Calculated properties

CrTlF$_{6}$ [R$\bar{3}$], -0.75% (0001) biaxial strain
functional: SOGGA11-X
highest spin magnetic moment among all atomic sites: 2.862 μB

PtNi$_{3}$La$_{4}$O$_{10}$ [P$\bar{1}$], -1% (001) biaxial strain
functional: HSE06
highest spin magnetic moment among all atomic sites: 1.718 μB
strain energy: 2.100 meV per atom
half-trace of the in-plane stress tensor (compression negative): -2.383 GPa

SnMnNa2Te4 [P-4, no. 81]
functional: PBEsol
highest spin magnetic moment among all atomic sites: 4.034 μB
median ħω of optical transitions: 2.751 eV
hole conductivity effective mass (directional harmonic mean): 4.397 m_0

VRe$_{2}$S$_{4}$Te$_{2}$ [P3m1]
functional: HSE06+D3(BJ)
highest spin magnetic moment among all atomic sites: 1.256 μB

rhombohedral BiFeO3 [R3c]
functional: PBEsol+SOC
highest spin magnetic moment among all atomic sites: 3.645 μB
highest atom-resolved orbital moment m$_{L}$ in absolute value: 0.026 μB
experimental value: ordered moment = 3.75 μB (R3c, for Fe)

TiHf$_{2}$O$_{5}$ [Cmc2$_{1}$], external pressure of 2 GPa
functional: r2SCAN+D3(BJ)
highest spin magnetic moment among all atomic sites: 1.311 μB

V$_{2}$MnPbK$_{2}$O$_{8}$ [P$\bar{3}$m1], lattice parameters set to K$_{2}$BaMnV$_{2}$O$_{8}$ values
functional: r2SCAN
highest spin magnetic moment among all atomic sites: 4.482 μB

Cr$_{2}$FeSrO$_{8}$ [P$\bar{3}$m1], under uniaxial strain of -2% in the [11$\bar{2}$0] direction
functional: HSE12s
highest spin magnetic moment among all atomic sites: 4.251 μB

double perovskite CoFeLa$_{2}$O$_{6}$ [R$\bar{3}$], under uniaxial strain of -2.25% in the [0001] direction
functional: SCAN
highest spin magnetic moment among all atomic sites: 3.963 μB

Mg2Mn2S3Te [R3m]
functional: HSE06
highest spin magnetic moment among all atomic sites: 4.516 μB

FeSbO$_{4}$ [I4$_{1}$md], FM state
functional: HSEsol
highest spin magnetic moment among all atomic sites: 2.847 μB

EuLi$_{2}$GeS$_{4}$ [I$\bar{4}$2m], +1.5% (100) biaxial strain
functional: HSE06
highest spin magnetic moment among all atomic sites: 6.717 μB

CsMnVF6 [P312]
functional: BEEF-vdW
highest spin magnetic moment among all atomic sites: 4.576 μB

RbCrSe2O8 [P-3], spins 120° spiral
functional: HSE06
highest spin magnetic moment among all atomic sites: 2.836 μB
E − E(FM start): -0.898 meV per Cr atom

MgVF6 [P4/mmm], P4/mmm order with 67% unlike pairs
functional: PBEsol
highest spin magnetic moment among all atomic sites: 0.939 μB
configurational energy (Fm$\bar{3}$m ordering taken as zero): 32.64 meV per atom

HgMnBr6 [C2/m]
functional: LAK
highest spin magnetic moment among all atomic sites: 3.352 μB